a free-standing (011) film of 8 cation layers cut from polar orthorhombic (Pca21) Hf0.5Zr0.5O2, polar axis c, Hf and Zr in alternate planes, with 3 H2O taken up on each face per 37 Å² cell by LDA on r²SCAN+rVV10 geometries (remark: the same calculation in r2SCAN+rVV10 missed its lab check; includes the effect of the field from its faces' net charge; the bare film is only metastable) → integral adsorption energy per H2O, starting from the uncovered film (negative for exothermic uptake) -1.738 eV
isolated slab with 8 metal-atom layers built from bulk P42/nmc HfO2 in the (112) orientation, indexed on a 3.6 × 3.6 × 5.2 Å cell, with 1 × (O added as a peroxide) on each face per 36 Å² cell by HSE06 on r²SCAN+rVV10 geometries (remark: not checked against measurements; the bare film is only metastable) → ΔE per O added as peroxide (from bare film + O2, ΔE < 0 favourable) -0.485 eV, IP − IP_bare (each from the bulk valence band edge and averaged over both faces) 1.41 eV
free-standing (101) slab of polar orthorhombic (Pca21) ZrO2 with 6 cation layers, polar axis c, with 3 H2O taken up on each face and 1 × (H⁺ taken off on the positive face and H⁺ added on the negative face) per 37 Å² cell by HSE06 on r²SCAN+rVV10 geometries (remark: not checked against measurements; the bare film is only metastable) → E_ads(H2O) per cell vs. the bare slab (negative = favourable) -7.990 eV